{"compound": "Be3Na2S4", "space_group": "P-6m2, No. 187", "method": "GW (G₀W₀@PBEsol)", "calculated direct band gap [eV]": 4.073}
{"compound": "C2TaV", "space_group": "R-3m, No. 166", "system": "biaxially strained by +1% in the (0001) plane", "method": "LDA (VWN)", "DOS within ~0.2 eV of EF [states/eV per atom]": 0.443, "average Fermi velocity [10⁵ m/s]": 4.688}
{"compound": "AlB5P6", "space_group": "P-62m, No. 189", "method": "PBE+D3(BJ)", "remark": "doubtful", "DOS within ~0.4 eV of EF [states/eV per atom]": 0.062}
{"compound": "NiTiO3", "space_group": "R3c", "system": "+1% biaxial strain in the (0001) plane", "method": "PET-OMat-S (machine-learned potential)", "total energy per atom referenced to zero strain [meV atom⁻¹]": 2.170, "⟨σ∥⟩ (tension positive) [GPa]": 3.246}